ωB97M-V//r2SCAN+rVV10 gives the reaction O-SiMe2(NMe2)* + H → O-SiMe(NMe2)* + CH4 (ligand's removal by a hydrogen atom; following O-H* + SiMe2(NMe2)2 → O-SiMe2(NMe2)* + HNMe2; the grafted Si is bonded to one O of the surface) on hydroxylated α-cristobalite SiO<sub>2</sub>(101) with 4.9 single silanols per nm² (periodic surface cell, 1.63 nm²) (remark: not checked against measurements) an adsorption energy before reaction (negative if bound) of 0.05 eV, a ΔE<sub>rxn</sub> from the separated reactants to the separated products of -0.48 eV, a reaction energy to the adsorbed product state, referenced to the separated reactants, before desorption of -0.67 eV and an energy of desorption of the gaseous product of 0.19 eV. RPBE//r2SCAN+rVV10 gives the reaction GeH4(g) + Cl* → H* + GeH3Cl(g) (exchange with a surface group; the two bonds swap partners) at a surface Si atom on chlorine-passivated silicon (001) 2×1 surface at +3.0% strain parallel to the surface (periodic surface cell, 2.51 nm²) (remark: not checked against measurements) an adsorption energy before reaction (negative if bound) of 0.11 eV, a ΔE<sub>rxn</sub> from the separated reactants to the separated products of 0.08 eV, a reaction energy to the adsorbed product state, referenced to the separated reactants, before desorption of 0.83 eV and an energy of desorption of the gaseous product of -0.75 eV.